{"formula": "Fe2PSe5", "sg": "Imma", "xc": "GGA-PBEsol", "net magnetic moment μ [μB/atom]": 0.00}